Simulation summary

Task: estimate the HSE06 result for a (100)-oriented tetragonal CdHg2Zn2Se5 surface (I-4m2, #119) (6.3 Å thick film).
Answer: mean distance to the closest neighbouring atom 2.527 angstrom, film thickness measured between the outermost atomic centers 4.697 angstrom and minimum nearest-neighbour distance 2.430 angstrom

Task: estimate the r²SCAN+D3(BJ)-ATM result for Ir substituting for Sn in α-PbO2-type SnO2 (Pbcn) (1 in 8).
Answer: total spin moment ms of the cell 1 μB and largest atomic spin magnetic moment 0.551 μB

Task: estimate the PBEsol result for a Mn_Ir center in tetragonal Ir2ZnAl (P4/mmm, #123) (1 out of 16).
Answer: cell parameter a 2.984 angstrom, cell parameter along the c axis 5.997 angstrom, average distance from the dopant site to its 8 nearest neighbors 2.626 angstrom and relative change in mean atomic volume 0.080 %

Q: What does r²SCAN give for Au substituting for Sn in NiAs-type PtSn (P63/mmc) (1 in 16)?
A: The density of electronic states g(E) within roughly 0.4 eV on either side of the Fermi level is 0.346 states/eV per atom.

Q: What does PET-MAD-S 1.6 (machine-learned potential) give for orthorhombic CsRb3Br4F4 (Amm2, #38)?
A: The G_Hill is 8.79 GPa, the E_Hill is 23.26 GPa, the maximum zone-centre phonon frequency ω_max of the modelled cell is 295.9 cm^-1, the RbBrF–CsBrF mixing energy (I4/mmm endmembers as reference) is 7.524 meV/atom, the polycrystalline Poisson's ratio ν (Hill average) is 0.323 and the polycrystalline longitudinal elastic wave velocity vl is 2.940 km/s.

Task: estimate the PBEsol result for the (101) surface of Cs2SnBr4I2 (I4/mmm) (12.8 Å film).
Answer: E_vac − E_CBM 4.92 eV

Q: What does SevenNet-0 (machine-learned potential) give for rhombohedral K2HF (R-3m, #166)?
A: The ΔEf is -1.42 eV/atom.

Task: estimate the HSE06 result for a Pd_Ru center (site 1 of 4) in trigonal Ru4Rh3Co5 (P3m1, #156) (doped with 25% palladium).
Answer: density of electronic states g(E) within roughly 0.4 eV on either side of the Fermi level 0.566 states/eV per atom, spin polarization ratio near the Fermi energy -12.40 %, total spin moment ms of the cell 16.31 μB and largest atomic spin magnetic moment 2.382 μB

Q: What does HSE06 give for a (100) slab of HfPd2Cu (t_film ≈ 8 Å, surface ∥ parent {110}_tet, Li replacing the outermost Cu)?
A: The density of electronic states g(E) within roughly 0.2 eV on either side of the Fermi level is 0.635 states/eV per atom.

Task: estimate the PBEsol result for a Cd_Zn center in orthorhombic ScAg2ZnF7 (Imm2, #44) (1 out of 4).
Answer: substitutional energy 0.75 eV

Q: What does LDA give for Sn5PbSe8 (C2/m)?
A: The density of electronic states g(E) within roughly 0.4 eV on either side of the Fermi level is 0.499 states/eV per atom.

Q: What does HSE06 give for the (11-20) surface of CdSnS2 (P63mc) (6.0 Å film)?
A: The IP is 5.52 eV.

Task: estimate the HSE06 result for a (11-20)-oriented trigonal RbLiSnCl6 surface (P312, #149) (13.0 Å thick film).
Answer: calculated smallest direct gap 2.908 eV

Task: estimate the AM05 result for cubic MgRuRhSi (F-43m, #216) (remark: doubtful: it includes the strain energy of another functional's geometry).
Answer: ΔEf -0.60 eV/atom

Task: estimate the v2-sregTM result for a (001)-oriented tetragonal V4Al5 surface (I4/mmm, #139) (7.1 Å thick film).
Answer: density of electronic states g(E) within roughly 0.2 eV on either side of the Fermi level 0.753 states/eV per atom

Q: What does r²SCAN give for a Ta_Nb center in tetragonal Nb2IrRh (P4/mmm, #123) (1 out of 16)?
A: The density of electronic states g(E) within roughly 0.4 eV on either side of the Fermi level is 0.777 states/eV per atom.